- HZO (space group Pc), Hᵢ-W_{Hf}, polar orthorhombic phase, Hf and Zr in alternate (001) planes, charge -1, spin 1, about C1 symmetry, nucleus: W with 1 H at 1.70 Å and 6 O at 2.05 to 2.20 Å, part of the defect and with the most spin: r2SCAN on HSE06 geometries (remark: transition-metal guests' couplings missed their lab check; the orbital term is left out, and may be large; the isotropic part lacks core polarization; in a test radical the isotropic part was over 25% off the all-electron value) axial ¹⁸³W hyperfine coupling b (A∥ = a + 2b) 10.6 MHz
- monoclinic HfO2 (space group P21/c), W on Hf's site next to a vacancy of O, charge +1, spin 1/2, on the O site with 4 Hf at a mean 2.20 Å, about C1 symmetry, nucleus: W with 6 O at 1.94 to 2.21 Å, part of the defect and with the most spin: PBEsol on HSE06 geometries (remark: transition-metal guests' couplings missed their lab check; the orbital term is left out, and may be large; the isotropic part lacks core polarization) axial ¹⁸³W hyperfine coupling b (A∥ = a + 2b) -30.7 MHz